Compound & Symmetry & System & Functional & Remark & E_form [eV] \\
\hline
LaAuS2 & Pc & neutral S interstitial, 32-atom cell, from the pure elements & r2SCAN+D4 & - & -0.01 \\
monoclinic SnGaAg₄ & C2/m & neutral Vac_Ag center (next to 7 Ag, 1 Ga and 4 Sn), 24-atom supercell, elemental reference states & r2SCAN & - & 0.22 \\
GeS & - & neutral Vac_Ge center in a sheet, germanium-rich, 32 atoms/cell & PBEsol & - & 2.50 \\
AuAsTe & Pnma & neutral Te vacancy, 24-atom cell, from the pure elements & AM05 & doubtful: it includes the strain energy of another functional's geometry & 1.37 \\
Ca2BiSb & R3m & neutral Bi interstitial, 32-atom cell, from the pure elements & vdW-DF3-opt2 & doubtful: it includes the strain energy of another functional's geometry & 0.50 \\
tetragonal Co₇Mn & P4/mmm & neutral Vac_Mn center, cobalt-rich, 32 atoms/cell & PBEsol & doubtful & 2.17 \\
trigonal Al₂TiSr₃O₉ & P-3m1 & neutral Vac_O center (next to 2 Al), 45-atom supercell, elemental reference states & PBEsol & - & -0.04 \\
rhombohedral Sn₃Se₄ & R-3m & neutral Vac_Sn center (site 1 of 2), selenium-rich, 28 atoms/cell & vdW-DF-C09 & doubtful: it includes the strain energy of another functional's geometry & -0.06 \\
orthorhombic In₃Se₂ & Fdd2 & neutral In_Se center, indium-rich, 30 atoms/cell & HSE06 & doubtful: it includes the strain energy of another functional's geometry & 0.79 \\
orthorhombic In₄NP₃ & Pmm2 & neutral P_In center (next to 1 N), 32-atom supercell, elemental reference states & OFR2 & doubtful: it includes the strain energy of another functional's geometry & 1.68 \\
tetragonal ordered In₀.₄Al₀.₆P & I-4m2 & neutral In_Al center (site 2 of 2), 30-atom supercell, elemental reference states & AM05 & doubtful: it includes the strain energy of another functional's geometry & 0.58 \\
WMoSeTe3 & Pmm2 & neutral W vacancy (next to 2 Se and 4 Te), 24-atom cell, from the pure elements & r2SCAN+rVV10 & - & 3.35 \\
MnPt8 & I4/mmm & neutral Mn-on-Pt antisite (next to 1 Mn and 11 Pt), 27-atom cell, Pt-rich & BEEF-vdW & doubtful: it includes the strain energy of another functional's geometry & 0.37 \\
cubic AlFe₂Ge & Pm-3m & neutral Al_Ge center (site 2 of 2), 32-atom supercell, elemental reference states & PBEsol & - & -0.51 \\
trigonal Al₃GaPAs₃ & P3m1 & neutral Vac_Al center (next to 4 As), 32-atom supercell, elemental reference states & PBEsol & doubtful & 3.65 \\
orthorhombic Sr₂SiS₄ & Ama2 & neutral Vac_S center (5-fold site), 28-atom supercell, elemental reference states & r2SCAN & - & 3.70 \\